Calculated properties

In5P3S3 (Pmm2, no. 25) by DFT (r2SCAN) => hole mass (harmonic mean over directions) 1.345 m_e, median energy of the optical transitions 4.945 eV